Within GGA-PBEsol, a gallium-on-tin substitution in L21 MnCo₂Sn (with 12.5% gallium) is found to have a lattice constant a of 5.869 Å, a mean distance from the doped site to its 8 nearest neighbours of 2.474 Å and a change in volume per atom of -1.582 %.
BaMg₅Al₂ (Immm) was studied in optB88-vdW (remark: doubtful: it includes the strain energy of another functional's geometry), where its formation energy equals -0.17 eV/atom.
LaPdNiSb₂ (P4/nmm) was studied in GGA-PBEsol, where its density of states within about 0.4 eV of the Fermi level equals 0.430 states/eV per atom.
Within HSE, a neutral Ti-on-Zr antisite in HfZr2TiO8 (C2/m) (36-atom cell) is found to have a mean outward shift of the defect site's first shell of neighbours of -0.094 Å and a largest shift of a host atom of 0.177 Å.